Calculations on a rhombohedral NaRhO₂(0001)/rhombohedral RhF₃(011̄2) heterostructure with r2SCAN+rVV10 with HSE06 band edges yield a barrier height for holes going from NaRhO₂ to RhF₃ of 0.680 eV and a barrier height for electrons going from RhF₃ to NaRhO₂ of 0.725 eV. With r²SCAN, we obtain for the BaCu₂S₂ (100) surface (space group I4₁/amd) a surface energy of 0.37 J/m^2. Calculations on tetragonal Ba₂Nb₅O₉(001) deposited on cubic InSb(100) with r2SCAN+rVV10 yield a minimum atom–atom distance between film and substrate of 3.53 angstrom and an interface dipole of -1.81 eV. With r2SCAN+rVV10, we obtain for monolayer PdS2 on Pt3Sn(111) a work per unit area to rigidly separate the interface of 1.03 J/m^2, a monolayer–substrate separation of 2.46 angstrom, a WF of the contact of 5.12 eV and a vacuum level change (sheet-covered minus bare surface) of -0.412 eV. With r2SCAN+rVV10, we obtain for hexagonal Cr₂AlC(0001) deposited on tetragonal SnO(001) (remark: this method failed a lab check: work of separation) a work per unit area to separate the interface into two free surfaces of 1.95 J/m^2. With r2SCAN+rVV10, we obtain for Fm-3m ScAs(100) on Fm-3m Cu(100) a work per unit area to separate the interface into two free surfaces of 2.04 J/m^2, a minimum atom–atom distance between film and substrate of 2.48 angstrom and a contact potential difference Φ(ScAs) − Φ(Cu) of -0.324 eV. Calculations on cubic ScPd₃(111) deposited on TiSi₂(010) (Fddd) with r2SCAN+rVV10 yield a work per unit area to separate the interface into two free surfaces of 3.47 J/m^2, a minimum atom–atom distance between film and substrate of 2.31 angstrom and a contact potential difference Φ(ScPd₃) − Φ(TiSi₂) of 0.154 eV. Calculations on I4/mmm HfH2(101) on Cm AlGa3N4(010) [wurtzite (11-20)] with r2SCAN+rVV10 yield a minimum atom–atom distance between film and substrate of 2.13 angstrom and an interface dipole of -0.440 eV.